Simulation summary

- ordered Si0.25Ge0.75O2 (P2): PBEsol+D3(BJ) (remark: doubtful: it includes the strain energy of another functional's geometry) GeO2–SiO2 mixing energy (Pbcn endmembers as reference) 11.71 meV atom⁻¹
- ordered Si0.5Ge0.5O2 (Pnc2): PBEsol+D3(BJ) (remark: doubtful: it includes the strain energy of another functional's geometry) GeO2–SiO2 mixing energy (Pbcn endmembers as reference) 20.39 meV atom⁻¹